Simulation summary

1. reduced-density amorphous InGaZnO$_{4}$ (ρ = 5.24 g cm⁻³), 24 In atoms, melt-quench model no. 8, without defects: DFT (r2SCAN) (remark: not checked against measurements; a learned potential made the glass) one-sigma scatter of initial-state 1s BE shifts among In atoms 0.26 eV, lowest initial-state In 1s BE shift relative to the site average -0.44 eV, max. initial-state In 1s BE shift (vs. the mean of these In atoms) 0.56 eV